Relaxed structures from a DFT study of interstitial H in amorphous In-Nb oxide (In:Nb = 5:1)

They can include metastable forms and reference structures, such as a clean host or a free molecule. Learned potentials proposed many of the starting structures, and made any amorphous part.

A periodic cell (HIn50Nb10O100, charge -1), relaxed in r2SCAN:
161
Lattice="12.793 0 0 0 12.793 0 0 0 12.793" pbc="T T T"
In 5.815 11.524 0.048
O 9.398 6.64 0.054
O 4.9 3.593 0.17
O 11.647 4.033 0.284
O 7.902 11.651 0.339
In 4.305 7.992 0.425
O 10.652 0.421 0.47
O 3.831 1.119 0.585
O 2.206 8.694 0.812
In 1.703 1.38 1.033
O 4.747 10.031 1.002
In 3.163 4.436 1.099
H 7.209 8.718 1.213
In 6.769 3.433 1.312
O 1.134 5.352 1.314
In 8.611 9.858 1.326
O 10.522 10.544 1.294
In 7.709 6.733 1.375
O 0.479 10.949 1.544
O 12.573 1.907 1.597
In 2.561 10.755 1.583
O 8.534 4.651 1.803
O 8.5 1.766 1.851
In 1.005 7.335 1.858
In 12.49 3.976 2.191
O 6.074 5.543 2.165
O 5.558 12.312 2.201
O 2.769 2.737 2.379
O 12.004 8.273 2.356
O 4.538 7.932 2.543
In 10.675 0.963 2.569
O 11.131 5.693 2.629
O 9.021 7.944 2.681
O 2.355 12.781 2.662
In 4.199 1.106 2.801
O 5.9 2.359 2.91
In 11.822 10.444 2.944
In 7.326 0.386 3.021
In 5.372 10.18 3.101
O 7.465 10.472 3.079
O 3.494 5.232 3.18
Nb 10.699 7.334 3.345
O 11.014 2.923 3.47
Nb 4.999 6.41 3.491
O 3.329 10.308 3.485
In 9.388 4.184 3.595
O 9.208 0.05 3.811
O 11.849 12.45 3.798
O 1.422 7.357 3.914
O 0.461 4.369 4.061
In 2.422 3.618 4.25
O 6.638 7.378 4.171
O 10.414 9.488 4.27
In 1.064 12.612 4.415
O 0.822 1.956 4.572
O 9.33 6.041 4.554
In 8.136 9.217 4.595
In 2.385 8.969 4.739
O 0.586 10.308 4.688
O 6.195 0.562 4.828
O 7.951 3.563 4.918
In 5.922 2.775 5.021
O 5.477 4.937 5.044
O 3.785 2.228 5.091
O 11.627 7.341 5.107
O 3.999 7.373 5.218
In 0.528 6.068 5.331
O 5.916 10.077 5.307
Nb 12.062 2.894 5.362
In 7.339 5.978 5.566
In 9.91 12.666 5.733
O 10.404 2.057 5.804
In 11.73 9.817 5.903
O 11.641 4.608 6.015
O 2.098 4.81 6.117
O 8.538 10.797 6.083
In 6.728 11.927 6.175
O 8.483 7.964 6.269
O 2.06 12.637 6.303
In 10.167 6.55 6.458
In 4.144 5.625 6.589
In 4.973 8.726 6.587
O 2.937 9.575 6.634
In 8.675 2.923 6.838
O 11.369 11.676 6.78
O 8.368 0.725 6.925
In 2.848 1.701 6.946
O 12.753 1.998 6.922
O 6.554 2.857 7.059
O 5.956 6.78 7.134
O 8.531 5.26 7.183
O 0.464 6.802 7.433
O 10.869 8.702 7.432
O 4.155 3.798 7.665
In 1.933 11.071 7.665
In 8.802 9.409 7.763
O 0.172 9.939 8.103
O 4.457 1.115 8.174
In 1.465 4.942 8.234
O 3.104 6.314 8.228
O 6.505 11.72 8.212
O 10.948 6.387 8.388
O 1.807 2.659 8.514
Nb 5.374 2.71 8.576
O 12.2 3.875 8.626
Nb 12.433 8.089 8.611
O 4.938 9.248 8.617
In 7.216 6.146 8.746
O 10.936 0.899 8.82
Nb 12.565 1.694 8.8
O 9.453 3.265 8.808
In 8.082 0.194 8.888
O 9.279 11.021 8.948
In 11.441 11.541 8.917
Nb 10.663 4.748 9.235
O 0.63 12.684 9.189
O 8.19 8.049 9.326
In 3.785 7.723 9.452
O 2.929 11.28 9.506
O 6.9 1.835 9.569
O 6.314 4.399 9.562
In 5.051 11.186 9.555
O 1.334 8.073 9.719
O 8.875 5.518 10.111
O 5.626 6.883 10.133
O 11.46 8.231 10.168
O 1.589 4.983 10.331
In 8.001 3.384 10.449
O 4.394 2.918 10.484
O 12.757 2.368 10.605
In 2.198 2.991 10.574
O 8.646 0.133 10.819
O 11.291 5.308 10.904
In 9.75 7.359 10.935
O 11.065 11.232 10.941
O 2.812 1 10.952
In 6.82 8.416 10.992
Nb 1.952 12.177 11.026
O 6.291 10.362 11.05
In 8.992 10.944 11.102
O 5.216 12.715 11.184
O 3.372 8.577 11.304
O 0.764 10.318 11.449
In 5.497 5.282 11.626
Nb 1.44 8.614 11.568
O 9.595 2.713 11.802
Nb 4.835 1.661 11.909
O 8.752 9.061 11.852
In 0.389 5.145 12.02
O 0.572 0.224 12.232
O 7.39 4.399 12.241
In 11.718 1.987 12.34
O 0.37 7.29 12.343
O 2.915 11.517 12.416
O 6.582 1.662 12.644
O 1.78 3.253 12.61
O 3.721 6.038 12.638
O 6.257 7.189 12.637
In 8.611 0.916 12.712
In 9.64 4.621 12.742
In 11.95 11.43 12.772

A periodic cell (HIn50Nb10O100, charge -1), relaxed in HSE06:
161
Lattice="12.793 0 0 0 12.793 0 0 0 12.793" pbc="T T T"
In 11.959 11.422 0
In 5.852 11.509 0.045
O 9.42 6.616 0.063
O 4.921 3.612 0.156
O 11.661 4.042 0.28
O 7.935 11.62 0.293
In 4.315 8.007 0.392
O 10.683 0.423 0.472
O 3.854 1.145 0.488
O 2.216 8.656 0.788
In 1.716 1.403 0.997
O 4.756 10.051 0.991
In 3.174 4.447 1.054
H 7.27 8.721 1.186
In 6.732 3.492 1.33
O 1.144 5.357 1.296
In 8.64 9.859 1.327
O 10.535 10.543 1.33
In 7.745 6.73 1.375
In 2.562 10.74 1.515
O 0.487 10.866 1.531
O 12.599 1.933 1.587
O 8.563 4.572 1.839
O 8.581 1.653 1.902
In 1.025 7.325 1.863
In 12.499 3.974 2.195
O 6.14 5.564 2.167
O 5.63 12.326 2.187
O 2.824 2.732 2.341
O 12.006 8.215 2.374
O 4.585 7.925 2.489
In 10.674 0.925 2.594
In 4.253 1.112 2.636
O 11.119 5.645 2.641
O 2.404 12.785 2.588
O 9.056 7.897 2.707
O 5.923 2.358 2.913
In 11.846 10.401 2.96
In 7.37 0.394 3.1
O 3.572 5.237 3.127
In 5.373 10.194 3.092
O 7.473 10.455 3.073
Nb 10.72 7.272 3.355
O 3.318 10.281 3.419
O 11.046 2.88 3.529
Nb 5.038 6.449 3.471
In 9.378 4.106 3.644
O 11.933 12.435 3.703
O 9.244 0.025 3.916
O 1.432 7.339 3.921
O 0.529 4.335 4.034
O 6.658 7.404 4.139
In 2.494 3.647 4.202
O 10.449 9.457 4.314
In 1.115 12.594 4.339
O 0.924 1.927 4.622
O 9.332 5.962 4.593
In 8.197 9.27 4.592
In 2.372 8.976 4.699
O 0.57 10.284 4.679
O 6.216 0.572 4.862
O 7.972 3.392 4.94
In 5.903 2.763 5.043
O 5.549 4.958 5.035
O 11.63 7.223 5.095
O 4.062 7.397 5.141
O 3.777 2.34 5.196
In 0.566 6.013 5.343
O 5.866 10.118 5.285
Nb 12.11 2.813 5.38
In 7.354 6.068 5.573
O 10.446 2.048 5.906
In 11.749 9.844 5.946
In 9.833 12.709 5.869
O 11.829 4.482 6.053
O 2.22 4.864 6.074
O 8.47 10.812 6.136
O 8.486 8 6.239
In 6.654 11.911 6.202
O 2.044 12.554 6.256
In 4.224 5.69 6.537
In 10.146 6.604 6.475
In 4.943 8.752 6.556
O 2.946 9.589 6.567
O 11.284 11.649 6.835
In 2.59 1.688 6.858
O 0.043 1.834 6.92
In 8.626 2.934 6.885
O 8.298 0.777 7.018
O 6.458 2.971 7.117
O 5.992 6.832 7.127
O 8.521 5.297 7.187
O 10.861 8.633 7.4
O 0.489 6.728 7.452
In 1.915 11.021 7.648
In 8.827 9.404 7.779
O 4.077 4.133 7.978
O 3.135 6.642 8.034
O 0.171 9.845 7.995
O 4.282 1.357 8.068
In 1.802 5.021 8.224
O 6.341 11.872 8.223
O 10.979 6.294 8.347
O 1.729 2.775 8.477
Nb 5.26 2.826 8.581
Nb 12.445 8.014 8.582
O 4.973 9.299 8.565
O 11.847 3.587 8.653
O 10.893 0.885 8.843
Nb 12.477 1.718 8.799
In 7.21 6.152 8.759
O 9.231 3.277 8.874
In 7.907 0.263 8.956
O 9.22 11.03 8.965
In 11.408 11.562 8.961
O 0.573 12.606 9.23
Nb 10.538 4.736 9.262
O 8.191 8.051 9.311
In 3.866 7.793 9.453
O 2.907 11.256 9.475
In 5.006 11.155 9.59
O 6.671 1.861 9.699
O 6.307 4.455 9.656
O 1.284 8.063 9.721
O 8.869 5.565 10.136
O 5.651 6.933 10.142
O 11.437 8.178 10.105
O 1.583 4.976 10.289
O 4.335 2.931 10.514
In 2.155 2.96 10.548
In 7.908 3.344 10.534
O 0.013 2.284 10.628
O 8.601 0.165 10.824
O 2.793 0.964 10.869
O 11.3 5.242 10.863
In 9.765 7.368 10.956
In 6.871 8.426 11.002
O 11.043 11.224 10.973
Nb 1.91 12.184 10.984
O 6.266 10.342 11.05
In 8.984 10.97 11.095
O 5.229 12.7 11.208
O 3.358 8.581 11.279
O 0.736 10.276 11.445
Nb 1.43 8.601 11.55
In 5.523 5.321 11.634
Nb 4.903 1.669 11.848
O 9.575 2.712 11.836
O 8.78 9.069 11.827
In 0.392 5.146 11.995
O 0.596 0.197 12.264
O 7.407 4.447 12.286
O 0.373 7.277 12.311
O 2.881 11.489 12.347
In 11.727 1.997 12.353
O 6.617 1.713 12.646
O 1.787 3.275 12.584
O 3.758 6.053 12.617
O 6.284 7.224 12.644
In 8.634 0.905 12.74
In 9.647 4.598 12.782

A periodic cell (HIn50Nb10O100, charge -1), relaxed in r2SCAN:
161
Lattice="12.793 0 0 0 12.793 0 0 0 12.793" pbc="T T T"
In 5.614 11.504 0.146
O 4.863 3.501 0.209
O 11.688 3.974 0.251
O 6.455 7.931 0.3
O 10.605 0.447 0.413
In 4.269 8.079 0.405
H 11.914 8.746 0.529
O 3.885 1.014 0.654
O 2.075 8.711 0.827
O 7.578 11.851 0.824
In 1.725 1.322 1.002
In 3.198 4.419 1.147
In 7.682 6.544 1.237
O 4.55 10.075 1.18
In 6.801 3.39 1.286
In 8.541 9.94 1.266
O 1.193 5.247 1.37
O 10.416 10.722 1.413
O 12.598 1.861 1.56
O 0.436 11.153 1.603
O 8.594 4.596 1.744
In 2.472 10.74 1.67
O 8.475 1.771 1.801
In 0.997 7.242 1.856
In 12.512 3.922 2.173
O 6.087 5.489 2.204
O 8.966 7.917 2.314
O 11.97 8.261 2.288
O 2.708 2.712 2.396
In 10.573 0.942 2.507
O 4.343 7.804 2.532
O 5.377 12.274 2.487
O 11.111 5.698 2.623
O 2.304 12.78 2.715
In 7.258 0.351 2.901
In 4.119 1.125 2.925
O 5.901 2.32 2.885
O 7.28 10.053 2.937
In 11.772 10.493 2.937
O 3.499 5.146 3.245
Nb 10.567 7.381 3.228
In 5.227 10.225 3.245
O 10.996 2.918 3.391
Nb 4.971 6.392 3.499
In 9.437 4.279 3.587
O 3.194 10.262 3.599
O 9.118 12.706 3.695
O 11.763 12.508 3.818
O 1.378 7.275 3.91
O 0.419 4.321 4.087
O 6.555 7.354 4.239
O 10.246 9.375 4.154
In 2.395 3.601 4.298
In 0.989 12.591 4.419
O 9.243 6.197 4.476
O 0.49 10.234 4.595
O 0.815 1.951 4.696
In 7.992 9.198 4.652
In 2.308 8.864 4.793
O 6.361 0.624 4.907
O 7.983 3.691 4.923
In 5.986 2.78 4.973
O 11.566 7.365 5.038
O 3.818 2.187 5.057
O 5.441 4.884 5.097
Nb 11.982 2.88 5.307
In 0.42 6.037 5.311
O 3.969 7.323 5.26
O 5.907 10.123 5.389
O 10.288 2.025 5.62
In 7.292 5.919 5.594
In 9.881 12.648 5.601
In 11.64 9.685 5.764
O 11.498 4.584 5.948
O 8.547 10.816 6.056
O 2.063 4.833 6.182
In 6.781 12.004 6.295
O 2.086 12.584 6.251
In 10.09 6.674 6.43
O 8.338 8.008 6.356
O 11.422 11.645 6.515
In 4.135 5.57 6.646
In 4.945 8.684 6.61
O 2.918 9.526 6.654
In 8.727 2.911 6.823
In 2.976 1.581 6.925
O 8.476 0.699 7.03
O 12.455 1.999 6.95
O 6.61 2.912 7.035
O 8.559 5.318 7.19
O 5.929 6.731 7.203
O 0.454 6.913 7.324
O 10.775 8.71 7.341
O 4.14 3.693 7.721
In 1.997 11.065 7.669
In 8.758 9.494 7.793
O 0.19 9.908 8.009
O 4.668 1.013 8.092
In 1.458 5.207 8.258
O 3.184 6.431 8.284
O 10.989 6.43 8.347
O 6.781 11.546 8.332
O 1.798 2.28 8.49
Nb 5.487 2.652 8.548
O 12.38 4.005 8.555
Nb 12.374 8.129 8.585
O 5.003 9.241 8.623
In 11.64 11.579 8.582
Nb 12.608 1.74 8.794
O 9.597 3.267 8.752
In 7.243 6.226 8.788
O 9.625 10.996 8.929
In 8.324 0.146 9.016
O 11.007 0.789 9.013
O 0.666 12.642 9.054
Nb 10.763 4.764 9.159
O 8.172 8.148 9.416
O 3.071 11.4 9.431
O 7.081 1.842 9.518
O 6.343 4.415 9.512
In 3.935 7.75 9.6
In 5.157 11.204 9.571
O 1.037 7.883 9.812
O 8.924 5.526 10.036
O 11.218 8.45 10.028
O 1.758 4.884 10.274
In 8.052 3.47 10.431
O 5.745 6.904 10.391
In 2.277 2.889 10.47
O 4.488 2.938 10.478
O 12.74 2.478 10.584
O 11.346 5.248 10.851
In 9.723 7.382 10.893
O 0.875 10.416 10.946
O 2.896 0.973 10.995
In 9.903 10.856 11.05
Nb 1.979 12.082 10.991
O 8.564 12.473 10.965
In 6.904 8.57 11.136
O 5.329 12.737 11.206
O 3.148 8.477 11.347
O 5.703 10.166 11.283
In 5.372 5.036 11.482
Nb 1.19 8.614 11.638
O 9.532 2.691 11.762
Nb 4.808 1.625 11.942
In 0.489 4.949 11.955
O 8.778 9.28 11.951
O 0.56 0.206 12.139
In 11.744 1.926 12.307
O 7.316 4.561 12.25
O 0.506 6.991 12.326
O 2.871 11.476 12.44
O 6.621 1.763 12.54
O 1.86 3.219 12.544
O 12.264 9.231 12.557
In 8.535 0.814 12.675
In 9.728 4.586 12.698
O 3.938 6.026 12.704
O 9.407 6.596 12.734
In 11.946 11.392 12.752

A periodic cell (HIn50Nb10O100, charge -1), relaxed in HSE06:
161
Lattice="12.793 0 0 0 12.793 0 0 0 12.793" pbc="T T T"
In 5.67 11.469 0.114
O 4.867 3.491 0.215
O 11.685 3.983 0.249
O 6.445 7.884 0.283
O 10.602 0.473 0.44
In 4.275 8.062 0.406
H 11.938 8.707 0.508
O 3.871 1.028 0.65
O 2.094 8.694 0.823
O 7.602 11.816 0.803
In 1.728 1.342 0.999
In 3.2 4.419 1.143
O 4.582 10.081 1.168
In 6.793 3.376 1.288
In 7.688 6.544 1.256
In 8.579 9.945 1.285
O 1.193 5.249 1.384
O 10.447 10.714 1.421
O 12.613 1.888 1.551
In 2.489 10.732 1.645
O 0.458 11.107 1.577
O 8.443 1.77 1.802
O 8.584 4.586 1.752
In 1.02 7.24 1.866
In 12.501 3.934 2.179
O 6.102 5.501 2.227
O 8.994 7.899 2.298
O 11.973 8.224 2.284
O 2.716 2.717 2.398
In 10.596 0.937 2.522
O 4.336 7.756 2.51
O 5.413 12.302 2.518
O 11.093 5.691 2.628
O 2.316 12.783 2.706
In 4.123 1.139 2.89
O 5.892 2.338 2.915
O 7.29 10.014 2.935
In 11.808 10.472 2.924
In 7.261 0.41 2.951
O 3.52 5.134 3.249
Nb 10.574 7.366 3.226
In 5.247 10.268 3.234
O 10.985 2.917 3.398
Nb 4.975 6.389 3.502
In 9.418 4.27 3.596
O 3.215 10.236 3.557
O 9.128 12.745 3.716
O 11.798 12.486 3.771
O 1.375 7.285 3.92
O 0.425 4.321 4.09
O 10.251 9.359 4.144
O 6.54 7.355 4.248
In 2.395 3.608 4.295
In 0.995 12.618 4.394
O 9.231 6.186 4.47
O 0.478 10.213 4.59
O 0.795 1.953 4.674
In 7.99 9.206 4.665
In 2.306 8.881 4.775
O 6.383 0.647 4.944
O 7.99 3.66 4.939
In 5.97 2.795 5.002
O 11.553 7.334 5.026
O 3.797 2.21 5.087
O 5.442 4.899 5.115
Nb 11.984 2.878 5.314
In 0.423 6.038 5.312
O 3.971 7.34 5.254
O 5.893 10.141 5.383
In 7.276 5.941 5.601
In 9.846 12.659 5.63
O 10.312 2.014 5.651
In 11.627 9.684 5.742
O 11.51 4.569 5.939
O 8.52 10.814 6.081
O 2.062 4.855 6.194
O 2.057 12.567 6.242
O 8.357 8.024 6.347
In 6.761 11.995 6.301
In 10.08 6.661 6.415
O 11.379 11.627 6.495
In 4.129 5.611 6.649
In 4.921 8.707 6.597
O 2.904 9.559 6.622
In 8.718 2.892 6.828
In 2.951 1.544 6.917
O 12.505 2.04 6.945
O 8.473 0.696 7.061
O 6.607 2.925 7.054
O 8.529 5.351 7.177
O 5.921 6.763 7.213
O 0.441 6.923 7.332
O 10.791 8.699 7.316
In 1.972 11.058 7.676
O 4.174 3.784 7.779
In 8.807 9.472 7.799
O 0.166 9.912 8.021
O 4.645 1.089 8.075
In 1.458 5.238 8.261
O 10.988 6.411 8.324
O 3.167 6.475 8.279
O 6.697 11.609 8.334
O 1.815 2.252 8.495
Nb 5.468 2.7 8.552
O 12.375 3.993 8.574
Nb 12.361 8.134 8.581
O 4.96 9.252 8.602
In 11.622 11.606 8.551
O 9.59 3.302 8.733
Nb 12.629 1.754 8.786
In 7.24 6.228 8.783
O 9.624 10.995 8.939
In 8.228 0.151 9.034
O 11.045 0.819 8.954
O 0.648 12.63 9.044
Nb 10.773 4.769 9.157
O 8.17 8.149 9.417
O 3.048 11.42 9.425
O 7.064 1.873 9.531
O 6.347 4.431 9.54
In 3.972 7.74 9.601
In 5.114 11.179 9.579
O 0.994 7.9 9.819
O 8.932 5.529 10.018
O 11.184 8.427 9.99
O 1.738 4.856 10.256
In 8.064 3.48 10.42
O 5.76 6.905 10.393
In 2.285 2.879 10.47
O 4.493 2.911 10.493
O 12.741 2.437 10.586
O 11.351 5.247 10.837
In 9.721 7.363 10.889
O 2.885 0.967 11.011
O 0.906 10.404 10.974
Nb 1.972 12.082 11.007
O 8.585 12.507 10.961
In 9.885 10.871 11.058
In 6.925 8.551 11.151
O 5.307 12.718 11.223
O 3.155 8.451 11.337
O 5.74 10.153 11.253
In 5.398 5.035 11.502
Nb 1.211 8.597 11.635
O 9.523 2.698 11.767
Nb 4.808 1.609 11.949
In 0.489 4.944 11.95
O 8.781 9.28 11.962
O 0.569 0.189 12.155
In 11.746 1.929 12.318
O 7.317 4.519 12.253
O 0.557 6.976 12.311
O 2.875 11.473 12.425
O 1.862 3.237 12.536
O 12.286 9.194 12.543
O 6.594 1.717 12.569
In 8.535 0.813 12.691
In 9.716 4.568 12.72
O 3.957 6.009 12.701
O 9.371 6.566 12.709
In 11.957 11.361 12.739
